Computed values

Crystal, Space group, Theory, Result
tetragonal AgCu2TeSe4, I-42m, r²SCAN+rVV10, EFG tensor eigenvalue V_zz for Te 7.71 ×10²¹ V/m²; EFG asymmetry parameter η at the Te site 0.00; EFG tensor eigenvalue V_zz for Se 30.8 ×10²¹ V/m²; EFG asymmetry parameter η at the Se site 0.08
Ca2NiRhSn4, Amm2, r²SCAN, DOS at the Fermi level (SOC included) 0.38 per eV per atom
orthorhombic YZrIr, Pnma, r²SCAN, shear modulus μ 31.9 GPa; Young's modulus (Y) 87.2 GPa; Poisson's ratio 0.37; D_calc 9.21 g cm⁻³; bulk modulus 110 GPa; universal anisotropy 0.26
hexagonal Ti4C2AsSe, P-6m2, r²SCAN, perceptual lightness L* 72; redness (a*) 3; b* coordinate in CIELAB colour space 5; metric chroma C*_ab 6
cubic Zn2Ge3O8, P4332, r²SCAN, stiffness coefficient c11 215 GPa; stiffness coefficient c12 137 GPa; stiffness coefficient c44 93.7 GPa
trigonal NaPdInF6, P-31c, r²SCAN, E above hull 33 meV per atom; cohesive energy E_c 3.80 eV/atom; D_calc 4.64 g cm⁻³
hexagonal MnRhSi, P-62m, r²SCAN, bare Drude plasma energy 3.59 eV; lowest unscreened intraband plasma energy over electric-field directions 2.46 eV; lowest bulk plasmon energy 19.56 eV; solar absorptance of an opaque sample 47 %; VLT (10 nm film) 26 %; width of the energy range where the principal components of Re ε differ in sign 0.22 eV
tetragonal Ca2Zn4AlSi3, P-4m2, r²SCAN, theoretical E_gap 0.00 eV
rhombohedral SnP3, R-3m, r²SCAN, real part of the dielectric function at 633 nm 12; imaginary permittivity ε″ at 633 nm 11
tetragonal MgPt15Zn4, P4/mmm, r²SCAN, average volume per atom 14.8 Å^3/atom
orthorhombic La2Te2S, Cmc21, r²SCAN+rVV10, VB1–VB2 splitting 0.00 eV
tetragonal ScHfWO6, P42nm, r²SCAN+U shifted to the HSE06 gap, refractive index for 589 nm light polarised normal to the c axis 2.36; refractive index for 589 nm light polarised parallel to the c-axis 2.42